Calculated properties

* clean Ta(110) surface, surface Ta atom (bonded to 10 Ta, and to 2 Cl and Ta of the adsorbate; level with the adsorbate-free surface's top heavy atom) beside reacted TaCl5 (split into Cl3Ta (on Ta) and 2 × Cl (on Ta)), 0.81 nm⁻² coverage: r2SCAN+rVV10 (remark: other products may be lower) shortest bond length Ta-Ta 2.74 Å, longest bond length Ta-Ta 3.44 Å, shortest bond length Ta-Cl (to the adsorbate) 2.63 Å, longest bond length Ta-Cl (to the adsorbate) 2.66 Å, bond length Ta-Ta (to the adsorbate) 2.94 Å